DFT (PBEsol) predicts that an extra F atom at an interstitial site in a stack of amorphous HfO2 between TiN(001) electrodes (2.2 Å inside the electrode from interface 1, 8.6×10¹³ per cm²) (remark: one site in one model; the defect moves or rebonds away from this site; only metastable here) has a Bader charge of the F atom of -0.85 e.